Computed values

Hf4CoAg (space group P4/mmm), (110) surface, 4.5 Å film by r²SCAN (remark: doubtful: it includes the strain energy of another functional's geometry) → surface energy γ 1.95 J/m^2